Compound	Symmetry	Case	Theory	Remark	Smallest-magnitude principal value of the ²⁹Si hyperfine tensor [MHz]	Middle principal silicon-29 HFC value by magnitude [MHz]	²⁹Si A-tensor eigenvalue of greatest magnitude [MHz]
4H-SiC	P63mc	C on Si's site next to S on C's site, 4H polytype, charge +1, spin 1/2, on the hexagonal site of C and the quasi-cubic site of Si, about Cs symmetry, nucleus: Si with 4 C at 1.87 to 1.89 Å, 2.61 Å from the atom with the most spin, mean of 2 alike	HSE	the isotropic part lacks core polarization	-50.3	-51.5	-59.2
diamond cubic Si	Fd-3m	Ga on Si's site next to interstitial Mn, charge +1, spin 5/2, about C3v symmetry, nucleus: Si with 4 Si at 2.34 to 2.42 Å and 1 Mn at 2.52 Å, 2.52 Å from the atom with the most spin, mean of 3 alike	HSE	the isotropic part lacks core polarization	3.15	3.16	5.56